Calculated properties

Sc2Ru (I4/mmm, #139) | r2SCAN meta-GGA | energy of formation: -0.51 eV per atom
SrCuO2 (Cmcm) | r2SCAN meta-GGA | bulk modulus: 101 GPa
CuSiO3 (copper metasilicate) (P4/mbm, #127) | r2SCAN+U+rVV10 | density: 3.42 g/cm³ | energy above competing phases: 109 meV/atom
LuScC (R-3m, #166) | r2SCAN meta-GGA | volume: 19.1 Å³ per atom
ZnV7O17 (C2/m, #12) | r2SCAN+U (remark: the magnetic order is undecided) | lead of parallel spins over the best other order: 0.0 meV per magnetic atom
NaWO3F (Cmc21, #36) | r2SCAN meta-GGA | density: 5.71 g/cm³ | cohesive energy: 5.63 eV/atom
Ga4AlN5 (Cmc21) | r2SCAN+rVV10 | bulk modulus: 203 GPa
MnTiO4 (P4/m) | r2SCAN+U | density: 3.82 g/cm³ | energy above competing phases: 43 meV/atom